Simulation summary

Rb6Hg3Ge4O12 (space group P1, #1) was studied in r2SCAN with independent particles and HSE06's gap, at 589 nm, where its optical birefringence at λ = 589 nm (provided ħω is below the direct bandgap) equals 0.187 and its sub-direct-gap refractive index n(589 nm) equals 1.93.

Within r2SCAN with independent particles and HSE06's gap, at 589 nm, ordered Ba0.5Sr0.5Cu2O2 (space group I-4m2, #119) is found to have an optical birefringence at λ = 589 nm (provided ħω is below the direct bandgap) of 0.058 and a sub-direct-gap refractive index n(589 nm) of 2.36.

CaInBr3 (space group Cmcm) was studied in r2SCAN+rVV10 with independent particles and HSE06's gap, at 589 nm, where its optical birefringence at λ = 589 nm (provided ħω is below the direct bandgap) equals 0.018 and its sub-direct-gap refractive index n(589 nm) equals 2.11.

Within r2SCAN with independent particles and HSE06's gap, at 589 nm, TiNbSbO6 (space group C2, #5) is found to have an optical birefringence at λ = 589 nm (provided ħω is below the direct bandgap) of 0.112 and a sub-direct-gap refractive index n(589 nm) of 2.47.

Within r2SCAN+rVV10 with independent particles and HSE06's gap, at 589 nm, AlPSe4 (space group I222, #23) is found to have an optical birefringence at λ = 589 nm (provided ħω is below the direct bandgap) of 0.243 and a sub-direct-gap refractive index n(589 nm) of 2.45.

SrInPO4 (space group Pnma, #62) was studied in r2SCAN+rVV10 with independent particles and HSE06's gap, at 589 nm, where its optical birefringence at λ = 589 nm (provided ħω is below the direct bandgap) equals 0.115 and its sub-direct-gap refractive index n(589 nm) equals 2.06.

Within r2SCAN with independent particles and HSE06's gap, at 589 nm, Ca3Sn12(BO3)10 (space group P-1, #2) is found to have an optical birefringence at λ = 589 nm (provided ħω is below the direct bandgap) of 0.116 and a sub-direct-gap refractive index n(589 nm) of 1.98.

Within r2SCAN with independent particles and HSE06's gap, at 589 nm, Ba4BeO3Te2 (space group P6_3/mmc, #194) is found to have an optical birefringence at λ = 589 nm (provided ħω is below the direct bandgap) of 0.005 and a sub-direct-gap refractive index n(589 nm) of 2.23.

Within r2SCAN+rVV10 with independent particles and HSE06's gap, at 589 nm, GaSn2Br5 (space group P-1, #2) is found to have an optical birefringence at λ = 589 nm (provided ħω is below the direct bandgap) of 0.072 and a sub-direct-gap refractive index n(589 nm) of 2.58.

Within r2SCAN with independent particles and HSE06's gap, at 589 nm, Sn3F8 (space group C2/m, #12) is found to have an optical birefringence at λ = 589 nm (provided ħω is below the direct bandgap) of 0.048 and a sub-direct-gap refractive index n(589 nm) of 1.70.

Rb3TaSe4 (space group Pnma, #62) was studied in r2SCAN+rVV10 with independent particles and HSE06's gap, at 589 nm, where its optical birefringence at λ = 589 nm (provided ħω is below the direct bandgap) equals 0.027 and its sub-direct-gap refractive index n(589 nm) equals 2.24.

Within r2SCAN+rVV10 with independent particles and HSE06's gap, at 589 nm, SnClF (space group P4/nmm, #129) is found to have an optical birefringence at λ = 589 nm (provided ħω is below the direct bandgap) of 0.225 and a sub-direct-gap refractive index n(589 nm) of 2.30.